{"formula": "amorphous Sr2Ta2O7 on 4H-SiC", "xc": "r²SCAN with hybrid band edges", "remark": "a learned potential made the glass", "valence-band edge of 4H-SiC above that of Sr2Ta2O7 [eV]": 2.72}
{"formula": "amorphous La0.6Al0.4O1.5 on 4H-SiC", "xc": "r²SCAN with hybrid band edges", "remark": "a learned potential made the glass", "valence-band edge of 4H-SiC above that of La0.6Al0.4O1.5 [eV]": 2.25}
{"formula": "Pt3Cu/HfSiO4", "xc": "r²SCAN with HSE06 band edges", "remark": "a learned potential made the glass; doubtful", "ΦBp [eV]": 3.51}
{"formula": "Pt3Rh/HfO2", "xc": "r²SCAN with HSE06 band edges", "remark": "a learned potential made the glass; doubtful", "ΦBp [eV]": 2.81}